Simulation summary

Q: What does transition-state theory on optB88-vdW//r²SCAN+rVV10 (no better than guessing on published processes) give for the initial uptake of HfCl4 after the inhibitor iodoethane (100 Pa; a layer with a one-molecule gap in each cell wherever it stays) on bare Ru(0001) versus amorphous HfO2 with 6.7 OH per nm² (precursor at 10 Pa) (remark: r2SCAN+rVV10 missed its lab check on sticking probabilities; first steps on ideal surfaces, not a film's selectivity; one patch of a glass that a learned potential made; this approach missed its lab check on selectivity; uptake on HfO2 may be too high; uptake on Ru(0001) may be too high)?
A: The log10 of the uptake rate ratio of Ru(0001) to HfO2 at 150 °C is 0.0 and the log10 of the uptake rate ratio of Ru(0001) to HfO2 at 250 °C is 0.0.